At the PBEsol level, the band of the bend of OH bonded to two Al (the 4th highest in wavenumber of 4 such; one mode per cell) at the reacting site after the step O-H* + Si(nPr)Cl3 → O-Si(nPr)Cl2* + HCl on hydroxylated α-Al₂O₃(0001) with a bridging OH density of 15.3 nm⁻² (1.4 nm² surface cell) (remark: not checked against measurements; the product may have lower forms; less sure, as it couples to atoms that were held) shows an IR intensity per cell from the dynamic dipole normal to the surface of 30 km/mol.

At the r2SCAN level, an extra W atom in hydrogenated amorphous silicon carbonitride (SiCN:H) with 21% H (charge +3, mean over cells' lowest sites) (remark: this method missed its lab check; the glass is a bond-switching model; the guest binds to a flaw of the glass in some cells) shows a distance between W and the closest atom of 1.81 Å.

At the HSE06 ΔSCF on r2SCAN+rVV10 geometries level, an O atom (bonded to H and C, and to Hf of the surface; donating an H bond to O) of intact adsorbed MeOH on (001)-oriented monoclinic HfO₂ after surface hydroxylation (7.6 × 10¹⁴ OH/cm² in bridging sites) (θ = 0.95 nm⁻²) (remark: not checked against measurements) shows a ΔBE(O 1s) vs. O bonded to H and C in MeOH(g) of -0.31 eV.

At the HSE06-D3(BJ)//r2SCAN+rVV10 with a ωB97M-V cluster correction level, the etch step (*O)3SiF + HF(g) + H2O(g) → (*O)2SiF2 + *OH + H2O(g) (HF breaking the Si-O back bond, with H2O as the proton's relay) on α-cristobalite SiO₂(101) with 4.9 × 10¹⁴ NH₂ cm⁻² (cell area 1.63 nm²) (remark: not checked against measurements; the surface is metastable, as it has a lower form) shows an energy of reaction for infinitely separated reactants and products of 0.11 eV and a reaction energy from separated reactants to adsorbed products of -0.34 eV.

According to r2SCAN (VASP), Si replacing Au at the coherent twin interface with (111) twin plane in Au [Fm3̄m] has a relaxation volume far from the fault of -1.9 Å3.

At the ωB97X-D3(BJ) level, gaseous Mo(CH3CH(CH3)O)I3 shows an electric dipole moment of 3.96 D.

At the LAK ΔSCF on r2SCAN geometries level, a Ga atom (with a share of the trapped electrons; neighbours O at 1.88 and 1.89 Å; nearest metal Ga at 2.59 Å; 4.17 Å from the defect) at interstitial H (charge -1; as a hydroxyl; nearest metals Ga at 2.2 Å, Ga at 2.2 Å, Zn at 2.4 Å, Ga at 2.9 Å and Ga at 3.1 Å) in amorphous gallium zinc oxide with an atomic Ga:Zn ratio of 2:1 (remark: not checked against measurements; a learned potential made the glass; metals trap two of the electrons; without the cell's charged background, about 0.2 eV higher per unit of positive charge) shows a ΔBE(Ga 2p) relative to the Ga mean in the defect-free film of -0.25 eV.

At the r2SCAN+rVV10 level, a Si atom (in Cl5Si2; bonded to 3 Cl and Si) of reacted Si2Cl6 (split into Cl5Si2 (on P) and Cl (on In)) on clean InP(110) slab (θ = 0.68 nm⁻²) (remark: other products may be lower) shows a minimum bond distance r_min(Si–Cl) of 2.02 Å, a longest Si–Cl bond length of 2.09 Å, a bonded Si–Si distance of 2.38 Å and a height above the topmost non-hydrogen atom of the adsorbate-free surface of 3.0 Å.

At the r2SCAN+rVV10//rev-vdW-DF2 level, the reaction RhF6* → RhF5* + F* on Rh(111) precovered with 9.9 Si per nm² (1.01 nm² cell) (remark: the same calculation in rev-vdW-DF2 missed its lab check on clean surfaces' barriers; an adsorbed state may be short-lived; it may split as it lands; the slab's lower magnetic state isn't used; further bonds break past the saddle) shows an activation energy (E_a) relative to the adsorbed reactant state of 0.10 eV.

At the r2SCAN+rVV10 level, 2H-MoS₂ (P63/mmc) substitutionally doped with bromine to 5.8×10²⁰ cm⁻³ (1.56% of the sulfur sites) (bulk layered crystal, periodic array of neutral dopants, at the undoped r2SCAN+rVV10 lattice, site symmetry m) (remark: not checked against measurements; another form is close in energy, and other methods may prefer it) shows an average relative change in lattice parameter for an unconstrained cell of 0.168 %, an eigenstrain along the c axis of 0.302 %, a strain ⊥ c expected on cell optimisation of 0.101 %, a linear lattice strain per unit dopant concentration of 2.92 Å3 and a theoretical strain-induced band-gap shift (dopant lattice strain only) of 0.014 eV.

At the PBEsol at r2SCAN's lattice level, a vacancy of Sc next to interstitial H in cubic Sc2O3 [Ia-3] (charge -2, C1 symmetry) shows a hydrogen–oxygen bond distance in the defect center of 1.003 Å and a d(H···O) from the defect H to the closest acceptor it faces of 1.859 Å.

According to harmonic transition-state theory on optB88-vdW//rev-vdW-DF2, the reaction MoCp(CO)2(NO)* → Mo(cyclo[CCHCHCHCH])(CO)2(NO)* + H* on Mo(321) precovered with 1.8 (Cp) per nm² (supercell area of 1.67 nm²) (remark: the same calculation in rev-vdW-DF2 missed its lab check on clean surfaces' barriers; may be too fast, as any rise to the separated fragments isn't counted) has a log10 γ (reaction probability per gas-phase collision with the surface, no blocking by the layer, 300 °C) of 0.0.

According to RPBE//r2SCAN+rVV10, the reaction Hf* + 4 F* + PEt3(g) → Hf vacancy + HfF4(PEt3)(g) at a top Hf atom (originally bonded to 6 F; already out on the surface, 6.3 Å from its lattice site) on fluorine-terminated m-HfO₂(1̄11) with a F surface density of 18.3 nm⁻² (surface: rebuilt, cell area: 1.31 nm²) (remark: not checked against measurements; the surface has many rebuilt forms, and lower ones may exist; the surface is metastable, as it has a lower form) has an overall reaction energy per removed atom of 0.34 eV.

According to r2SCAN, a complex of an oxygen-on-arsenic substitution and an oxygen-on-arsenic substitution (O_As–O_As) in AlAs (charge +2, C2v symmetry, local vibrational mode: the 5th highest of 10 found about its light atoms) (remark: further local modes may be missing; may lie within the host's longitudinal optical band) has a squared amplitude of the normalised mass-weighted eigenvector on a nearby Al atom (highest value among 3 such atoms) of 0.12, a mode kinetic energy fraction on the second of the defect's two O atoms of 0.09, a fraction of the mode's kinetic energy on one of the two O atoms of the defect of 0.07, a fractional contribution to the mode's kinetic energy from the largest contributor of 4 aluminum atoms 1.94 Å from the defect's oxygen of 0.07, a KE(Al)/KE(mode) for Al at 1.94 Å from defect O (2nd highest ratio of 4 such atoms) of 0.07 and a kinetic energy distribution (KED) fraction for the 3rd most contributing of 4 Al atoms located 1.94 Å from the defect O of 0.06.

At the r2SCAN+rVV10 level, β-Si3N4(0001) with 6.0 OH and 6.0 NH per nm², after adsorbing 4.0 HF per nm² (1.50 nm² cell) (remark: a rebuilt layer, which a real surface needn't reach; the starting surface has a lower form) shows a q_H from Bader charge analysis, averaged over added H with 1 N in the first coordination shell of 0.39 e and a mean H-N bond length for added H bonded to 1 N of 1.015 Å.

At the PBEsol on HSE06 geometries level, a sodium-on-aluminum substitution (Na_Al) in AlN (charge -1, spin 1/2, about Cs symmetry, nucleus: Na with 4 N at 2.17 to 2.22 Å, part of the defect, 2.22 Å from the atom with the most spin) (remark: the isotropic part lacks core polarization) shows a ²³Na Fermi contact term of -17.4 MHz and an anisotropic ²³Na hyperfine constant b (A∥ = a + 2b) of 11.4 MHz.